{"compound": "Cs2MgSnTe4 (1 0 0)", "space_group": "No. 121", "system": "9.0 Å slab", "method": "PBEsol", "electron affinity (EA) [eV]": 3.81}
{"compound": "Ta2NbFe9", "space_group": "No. 166", "system": "neutral vacancy on the Ta sublattice (V_Ta), 36-atom simulation cell, with respect to the elemental phases", "method": "r²SCAN", "ΔEf [eV]": 3.36}
{"compound": "Nb2Co3Cu (1 1 0)", "space_group": "No. 40", "system": "8.5 Å slab", "method": "vdW-DF2", "remark": "doubtful", "E_vac − EF [eV]": 4.53}
{"compound": "AuCuIn2Sn4", "space_group": "No. 156", "system": "neutral antisite In on the Cu sublattice (In_Cu), 32-atom simulation cell, with respect to the elemental phases", "method": "SG4", "remark": "doubtful: it includes the strain energy of another functional's geometry", "ΔEf [eV]": 0.22}
{"compound": "ordered AlAs0.5Sb0.5", "space_group": "No. 166", "method": "LDA", "average DOS within approximately ±0.4 eV of the Fermi level [states/eV per atom]": 0.360}
{"compound": "Pt2GeBi", "space_group": "No. 57", "method": "r²SCAN", "unit cell dimension a [Å]": 8.091, "b-axis lattice constant [Å]": 7.148, "lattice parameter c [Å]": 5.525, "theoretical density [g cm⁻³]": 13.96, "mean nearest-neighbour distance [Å]": 2.616, "separation of the closest pair of atoms [Å]": 2.537}
{"compound": "CrIr3 (1 0 0)", "space_group": "No. 59", "system": "8.5 Å slab", "method": "PBEsol", "E_vac − EF [eV]": 5.45}
{"compound": "Y2CI2", "space_group": "No. 166", "system": "N replacing C (N_C), 1-in-7 replacement", "method": "r²SCAN+rVV10", "substitution energy E_sub [eV]": -2.26}
{"compound": "ordered Hf0.75Ti0.25S2", "space_group": "No. 166", "system": "isolated sheet, 3 layers thick", "method": "HSEsol+SOC", "electron affinity (EA) [eV]": 5.42}
{"compound": "Pd3Te2", "system": "thin film exposing the (010) face, ~11 Å thick", "method": "GAM", "E_vac − EF [eV]": 4.38}
{"compound": "V3Ag2SbS6", "space_group": "No. 189", "system": "neutral vacancy on the vanadium sublattice (v_V), calculated in a cell of 36 atoms", "method": "HSEsol", "average DOS within approximately ±0.4 eV of the Fermi level [states/eV per atom]": 0.369}
{"compound": "CoAsO4", "space_group": "No. 30", "system": "neutral antisite Co on the As sublattice (Co_As), 48-atom simulation cell, with respect to the elemental phases", "method": "r²SCAN", "ΔEf [eV]": 0.97}
{"compound": "La3Pt3Ni", "space_group": "No. 44", "method": "r²SCAN", "average DOS within approximately ±0.2 eV of the Fermi level [states/eV per atom]": 0.755}
{"compound": "SrInAlGe2", "space_group": "P3m1", "system": "Tl substituting for Al, 1 in 9", "method": "PBEsol", "substitution energy E_sub [eV]": 0.55}
{"compound": "Cd2HgS2Te", "space_group": "No. 44", "method": "PBEsol", "remark": "without LO-TO splitting", "highest-frequency Γ mode without LO–TO splitting [cm-1]": 274}
{"compound": "Cr3Pd2", "space_group": "I4/mmm", "system": "(110) surface, 5.9 Å film", "method": "MS-B86bl", "remark": "doubtful: the cells may be in different spin or electronic states, so their differences needn't come from the stated change", "E_vac − EF [eV]": 4.35}
{"compound": "NiIn4", "space_group": "No. 166", "method": "vdW-DF3-opt1", "average DOS within approximately ±0.4 eV of the Fermi level [states/eV per atom]": 0.494}
{"compound": "Ti3VC2N2", "space_group": "P4/mmm", "system": "neutral Ti vacancy (next to 4 C and 2 N), 32-atom cell, from the pure elements", "method": "BLYP", "remark": "doubtful: it includes the strain energy of another functional's geometry", "ΔEf [eV]": 4.80}
{"compound": "PdRhSe3", "space_group": "No. 148", "system": "Sc replacing Rh (Sc_Rh), 1-in-6 replacement", "method": "WC", "average DOS within approximately ±0.4 eV of the Fermi level [states/eV per atom]": 0.573}
{"compound": "Sr6IrRh", "space_group": "No. 38", "method": "r²SCAN", "unit cell dimension a [Å]": 10.00, "b-axis lattice constant [Å]": 4.267, "lattice parameter c [Å]": 13.90}
{"compound": "Nb3W2Mo4", "space_group": "P-3m1", "system": "(10-10) surface, 3.9 Å film", "method": "r²SCAN+SOC", "E_vac − EF [eV]": 4.10}
{"compound": "molybdenum dinitride (11-20)", "space_group": "No. 187", "system": "5.8 Å slab", "method": "r²SCAN+SOC", "surface energy [J/m2]": 3.25}
{"compound": "InAl3P3Sb", "space_group": "No. 6", "method": "GAM", "hole conductivity effective mass (directional harmonic mean) [m_0]": 0.260, "polycrystalline shear modulus in the Voigt-Reuss-Hill approximation [GPa]": 40.66, "aggregate Young's modulus Y (VRH) [GPa]": 100.6, "ω_max(Γ) of the simulation cell [cm-1]": 413.1, "Poisson's ratio (Voigt–Reuss–Hill average)": 0.237, "Vickers hardness (empirical model) [GPa]": 6.139}
{"compound": "Li2AlGaTe2Se2", "space_group": "No. 1", "method": "MS1", "remark": "doubtful", "electron effective mass m* [m_0]": 0.36}
{"compound": "LaRuGe3", "space_group": "I4mm", "method": "HSE06", "calculated Eg [eV]": 0.00}
{"compound": "Pt3In2", "space_group": "No. 194", "system": "Bi replacing In (Bi_In) (site 3 of 3), 1-in-16 replacement", "method": "r²SCAN+rVV10", "remark": "doubtful: it includes the strain energy of another functional's geometry", "substitution energy E_sub [eV]": 1.40}
{"compound": "InGa3Al2N6 (1 0 0)", "space_group": "No. 5", "system": "14.4 Å slab", "method": "HSE06", "calculated Eg [eV]": 2.78}
{"compound": "ZrTi2N3", "space_group": "No. 164", "system": "neutral vacancy on the Zr sublattice (V_Zr), calculated in a cell of 48 atoms", "method": "HSE06", "average DOS within approximately ±0.4 eV of the Fermi level [states/eV per atom]": 0.292}
{"compound": "tetragonal spinel GeCu2O4", "system": "Ir replacing Cu (Ir_Cu), 1-in-8 replacement", "method": "LDA", "remark": "doubtful: it includes the strain energy of another functional's geometry", "substitution energy E_sub [eV]": 2.26}
{"compound": "Sc2AgSi2", "space_group": "No. 127", "system": "Zr replacing Sc (Zr_Sc), 1-in-12 replacement", "method": "BEEF-vdW", "average DOS within approximately ±0.4 eV of the Fermi level [states/eV per atom]": 0.472}
{"compound": "MoRu3Al2", "space_group": "No. 123", "method": "vdW-DF3-opt2", "average DOS within approximately ±0.2 eV of the Fermi level [states/eV per atom]": 0.648}
{"compound": "ZrVTe4", "space_group": "No. 10", "system": "isolated sheet, 2 layers thick", "method": "LDA", "largest on-site spin moment [Bohr magnetons]": 1.273}